DFT results

compound  case  method  remark  result
extra N atom at an interstitial site near the SiO₂/Si₃N₄ interface  1.2 Å deep in the amorphous SiO₂ measured from interface #1, number of bonds: 1 to N for charge +3 e, 3 to Si for charge -3 e  HSE06 hybrid DFT  one site in one model; a metastable level; includes a wider rearrangement of the stack; the defect moves or rebonds away from this site; not converged with the cell's size; this method missed its lab check; includes rebonding  vertical level above valence band of amorphous Si3N4 (charge -2 to -3) 3.27 eV; relaxation energy after the vertical transition (charge -2 to -3) 1.45 eV; vertical level above valence band of amorphous Si3N4 (charge -3 to -2) 0.58 eV; relaxation energy after the vertical transition (charge -3 to -2) 1.24 eV; mass-weighted displacement ΔQ between the charge states (-2/-3) 3.6 amu^½ Å
an N vacancy near the interface of amorphous Al2O3 on amorphous Si3N4  5.2 Å into the amorphous Si3N4 from interface 2, at a site bonded to 3 Si  HSE06 hybrid DFT  one site in one model; a metastable level; this method missed its lab check  vertical level above valence band of amorphous Si3N4 (charge -1 to -2) 3.88 eV; relaxation energy after the vertical transition (charge -1 to -2) 0.62 eV; vertical level above valence band of amorphous Si3N4 (charge -2 to -1) 2.40 eV; relaxation energy after the vertical transition (charge -2 to -1) 0.86 eV; mass-weighted displacement ΔQ between the charge states (-1/-2) 1.8 amu^½ Å